With r²SCAN, we obtain for Al3N4V in P63/mmc a density of 4.72 g cm⁻³, a decomposition energy (negative if stable) of 149 meV atom⁻¹ and a cohesive energy (E_coh) of 5.74 eV per atom.
With r²SCAN, we obtain for a LaNi2PSb(112) slab in P4/nmm (spin-paired calculation) an electron work function of 3.94 eV.
With r2SCAN+rVV10, we obtain for Na10H(CH3)(CN2)4 in P-1 a modulus of elasticity in shear of 23 GPa and a Young's modulus of 58 GPa.
With r2SCAN+U+rVV10, we obtain for Cu3Ga9O16 in P-1 a formation enthalpy of -1.87 eV per atom.